amorphous oxide with a metal composition of In:Ga:Zn = 2:3:1, In atom (with a share of the trapped electrons; neighbours O at 2.32, 2.38 and 2.38 Å; nearest metal In at 3.21 Å; 2.25 Å from the defect) at an O vacancy holding one H (charge -1; as H on metal; the missing O was bonded to 2 In and 1 Ga; nearest metals Ga at 1.8 Å, In at 2.2 Å, In at 2.2 Å, Ga at 3.4 Å and In at 3.5 Å) by r²SCAN (remark: not checked against measurements; a learned potential made the glass; it may ionize in a larger cell; metals trap two of the electrons, and in HSE06 such forms are almost never as stable as charge +1; includes a lasting rearrangement of the glass; without the cell's charged background, about 0.2 eV higher per unit of positive charge; with the core hole its sign may differ) -> initial-state In 1s binding energy relative to the average for indium in the defect-free film 0.10 eV, In 1s BE shift (initial state only, same atom, defective minus pristine) -0.07 eV
electron-impact ion-pair formation from gas-phase BFI2 giving BI2⁺ and F⁻ by B2GP-PLYP-D3(BJ)//ωB97X-D3(BJ) (remark: not checked against measurements) -> 0 K thermochemical threshold energy 10.19 eV
the gas-phase dissociative ionization e⁻ + Pd(CO)2 → Pd(CO) + CO⁺ + 2 e⁻ by CCSD(T)//ωB97X-D3(BJ) (remark: not checked against measurements) -> 0 K thermochemical threshold energy 15.42 eV
the gas-phase dissociative ionization e⁻ + AsO(OH)2 → AsO(OH)⁺ + OH + 2 e⁻ by PBE0-D3(BJ)//ωB97X-D3(BJ) (remark: not checked against measurements) -> 0 K thermochemical threshold energy 12.04 eV
cubic diamond (carbon), silicon interstitial defect, charge -1, 1 unpaired electron, no free-carrier scattering, 1e20 defects/cm³ by HSE06 (partly with r2SCAN force constants) + T-matrix and Boltzmann transport (remark: the same calculation in r2SCAN missed its lab check on dopants that give free carriers; leaves out scattering by the defect's spin or reorientation; from a small supercell, whose images affect the defect strongly) -> LTC at room temperature with the defect modelled as massless and altering only the interatomic force constants 704 W m-1 K-1
interstitial molecular N2 in amorphous In-Ga-Zn-O with In:Ga:Zn of 3:1:2, charge 0, as an N2 molecule, with N bonded to In at 2.56 Å, and N bonded to no metal by r²SCAN (remark: a learned potential made the glass) -> N–N bond length 1.095 angstrom, maximum harmonic wavenumber ν̃_max of the defect atoms, host held fixed 2365 cm^-1, mean QTAIM charge of those N atoms -0.06 e
a single Ru adatom on one layer of pseudomorphic Co on Ru(0001) by r2SCAN+rVV10 (remark: this method missed its lab check on metal adatoms; a lower site may have been missed; the adatom is metastable, as it's lower once it enters or rearranges the surface; it's partly embedded in the top layer; functionals disagree on its spin; the added element's arrangement is assumed) -> adatom adsorption energy, E_ads = E(slab+atom) − E(slab) − E(atom) -5.382 eV
rock-salt LaSe (space group Fm-3m), r2SCAN structure by r2SCAN + spin-orbit coupling (remark: without dispersion, so weakly bound layers or chains may lie too far apart) -> ρ₀λ figure of merit in the constant-mean-free-path approximation 12.3 ×10⁻¹⁶ Ω m²
gas-phase dissociation Si(OMe)4 → Si(OMe)3 + OCH3 by PBE0-D3(BJ)//ωB97X-D3(BJ) (remark: not checked against measurements) -> 0 K bond dissociation energy 5.01 eV
In-Zn-O in the amorphous phase (In:Zn at. ratio 1:3), O atom (bonded to 4 Zn at 1.90 to 2.06 Å), defect-free, quenched sample 3 by r²SCAN (remark: such values missed their lab check; a learned potential made the glass) -> C_Q(¹⁷O) -2.45 MHz, quadrupole asymmetry parameter η 0.78
tetragonal (P42/nmc) ZrO2 co-doped with Y on 6.25% and Gd on 6.25% of the cation sites, with compensating vacancies on 3.12% of the O sites, stress-free, one quasi-random Zr28Y2Gd2O62 cell by r2SCAN+rVV10 (remark: this method missed its lab check) -> average low-frequency dielectric constant at constant strain 34.5, lowest principal static dielectric constant at constant strain 30.2, intermediate principal static dielectric constant at constant strain 35.1, maximum principal value of the clamped static dielectric tensor (constant strain) 38.1
amorphous oxide with a metal composition of In:Ga:Zn = 2:1:2, H atom (neighbours Zn at 1.61 Å (which has 3 O), In at 2.17 Å (5 O); nearest O at 2.56 and 2.88 Å) at an O vacancy holding two H (charge +2; as one H on metal and a hydroxyl; the missing O was bonded to 2 In, 1 Ga and 1 Zn; nearest metals Zn at 1.9 Å, In at 2.2 Å, Ga at 2.4 Å, In at 2.6 Å and Zn at 3.2 Å) by HSE06 on r2SCAN geometries (remark: such values missed their lab check, which had only other elements; a learned potential made the glass) -> ²H C_Q 0.064 MHz, quadrupole asymmetry parameter η 0.11
bare W(110) facet, reaction B2H6 → H* + B2H5* (dissociative adsorption), 1.13 nm² cell by r2SCAN+rVV10 (remark: other bonds change too; the saddle covers only a later part of the step) -> d(B–H) at the TS (bond cleaved) 1.68 angstrom, lower bound on the imaginary vibrational wavenumber of the transition state 427 cm^-1
zinc-blende AlAs (space group F-43m), W on Al's site by HSE -> shortest W–As separation, defect charge +1 2.46 angstrom, W dopant offset from the lattice site at q = +1 0.05 angstrom, shortest W–As separation, defect charge 0 2.49 angstrom, W dopant offset from the lattice site at q = 0 0.05 angstrom, shortest W–As separation, defect charge -1 2.50 angstrom, W dopant offset from the lattice site at q = -1 0.01 angstrom
cubic AlIr (space group Pm-3m, no. 221), free-standing (110) nanofilm (thickness 0.64 nm), 3 atomic layers, with 7.9 H atoms/nm² adsorbed in an ordered layer on the top face, 300 K, current along [1-10] by r²SCAN (remark: not checked against measurements) -> ballistic electrical conductance per unit transverse length 4.39 G₀/nm, area-specific ballistic conductance G_bal/A 0.535 ×10¹⁵ S/m², ballistic G/A as a fraction of the bulk value 1.75, conductivity relative to bulk at the same constant relaxation time 1.21, fraction of the adsorbate-free film's ballistic conductance along the same lattice direction 0.632
cubic TiPt3 (space group Pm-3m, no. 221), antiphase boundary with (001) as its boundary plane, with a shift of 1/2[110] by RPBE on r2SCAN geometries (remark: the same calculation in r2SCAN missed its lab check) -> planar fault energy -17.9 mJ/m²